DFT results

GeSi5C5Sn (space group R3), +1% biaxial strain in the (0001) plane
functional: GGA-PBE
strain normal to the (0001) plane: -0.194 %

RuCoNiSi₆ (space group P3m1), +0.75% biaxial strain in the (0001) plane
functional: LDA
remark: doubtful
strain normal to the (0001) plane: -0.540 %

CdZnSn2O6 (space group R3), +0.5% biaxial strain in the (0001) plane
functional: GGA-PBE
strain normal to the (0001) plane: -0.440 %

Zr₂MoN₃ (space group P-3m1), -1% biaxial strain in the (0001) plane
functional: GGA-PBEsol
strain normal to the (0001) plane: 1.189 %